Simulation summary

amorphous In-Ga-Zn oxide (In:Ga:Zn = 3:2:1), O atom (bonded to 1 In, 1 Ga and 1 Zn; 3.59 Å from the defect) at an O vacancy (charge 0; the missing O was bonded to 1 Ga and 3 Zn; nearest metals Zn at 1.6 Å, Ga at 1.7 Å, Zn at 2.3 Å, Zn at 2.5 Å and In at 3.2 Å); HSE06 on r2SCAN geometries (remark: such values missed their lab check; a learned potential made the glass); quadrupole coupling C_Q of ¹⁷O: 5.63 MHz
4H-silicon carbide, Sc incorporated on the Si sublattice complexed with Cl incorporated on the C sublattice, 4H, q = -1, C1 defect symmetry; RPBE at r2SCAN's lattice; bond length Cl-Si (the shortest at the defect): 2.194 Å